crystal	case	method	remark	result
ligand exchange [Pt(OH)$_4$(H$_2$O)$_2$] + C$_2$H$_2$O$_4$ → [Pt(C$_2$O$_4$)(OH)$_2$(H$_2$O)$_2$] + 2 H$_2$O in water	ligand, in any protonation state: oxalate	ωB97M-V/C-PCM//B3LYP-D4 with no outer waters	not checked against measurements, and ωB97M-V/SMD's mean absolute error on binding constants is 9.3 log units	base-10 logarithm of the equilibrium constant at 25 °C 12.6
m-O$_2$Zr	Ge$_{\mathrm{Zr}}$-Y$_{\mathrm{Zr}}$ pair, in its lowest form at each charge	DD-r²SCAN	not checked against measurements	relaxation volume at charge -1, Fermi level at the top of the valence band 4.0 Å3; charge-state -1 relaxation volume, Fermi level pinned to the conduction band edge 3.6 Å3; rate of change of the formation energy with equibiaxial tensile strain in (001), charge -1, Fermi level at the top of the valence band 61 meV/%; slope of defect formation energy vs. tensile strain, uniaxial stress along [100], charge -1, Fermi level at the valence band edge -59 meV/%
amorphous In-Ga-O with In:Ga = 1:1	Ga atom (neighbours O at 1.92, 1.94 and 2.05 Å; H at 1.70 Å; nearest metal Ga at 2.54 Å; 1.7 Å from the defect) at an O vacancy holding one H (charge -1; as H on metal; the missing O was bonded to 2 In and 2 Ga; nearest metals Ga at 1.9 Å, In at 2.1 Å, In at 2.2 Å, Ga at 2.3 Å and Ga at 3.6 Å)	HSE06 on r²SCAN geometries	such values missed their lab check; a learned potential made the glass; metals trap two of the electrons, and in HSE06 such forms are almost never as stable as charge +1	⁷¹Ga quadrupolar coupling constant C_Q 19.0 MHz; EFG asymmetry parameter η 0.73
Ge(001)-2×1 surface without adsorbates	band of the rock of CH3 bonded to Si (mixed with the wag of SiH2 bonded to C and Ge; 2 modes per cell) at the reacting site after the step SiH3CH3(g) → SiH2CH3* + H* (at the two atoms of one dimer (bare Ge and bare Ge)), 2.6 nm² cell	r²SCAN+rVV10	not checked against measurements; the product may have lower forms	I$_{IR}$ per cell (E ⊥ surface) 100 km/mol